Simulation summary

Cd2Al3GaSe8 (C2) / DFT (LDA) (remark: doubtful: it includes the strain energy of another functional's geometry) / energy relative to the composition-weighted average of CdGa2Se4 and CdAl2Se4 in their I-4 forms 0.778 meV/atom
CdAlGaSe4 (I-4) / LAK / energy relative to the composition-weighted average of CdGa2Se4 and CdAl2Se4 in their I-4 forms 0.529 meV/atom